First-principles data

Within HSE06, a Ge_{Fe} center in full-Heusler Co2FeAl (1 out of 8) is found to have a ΔE_sub of 0.75 eV.
Within r2SCAN+SOC, a Cd_{Bi} center (site 1 of 2) in Bi3InTe6 (No. 36) (1 out of 12) is found to have a theoretical gap between the highest occupied and lowest unoccupied levels of 0.000 eV.
Within r²SCAN, WCrO4 (Cmmm) (remark: not the ground state) is found to have a lattice parameter a of 6.457 Å, a lattice parameter b of 6.705 Å, a cell parameter along the c axis of 2.913 Å, a density ρ of 7.894 g/cm3, a mean nearest-neighbour distance of 1.940 Å and a shortest interatomic distance of 1.904 Å.
Fe5GaAl4 (No. 123) was studied in HSE06 (remark: doubtful: the run may have ended in a false, metastable or unconverged electronic or spin state), where its magnetization M equals 0.75 μB per atom.